Calculated properties

According to WC, KAgIn2Se4 (I-4) (remark: doubtful: it includes the strain energy of another functional's geometry) has an energy of mixing ΔE_mix (reference states: AgInSe2 and KInSe2, both in space group I-42d) of 58.82 meV/atom.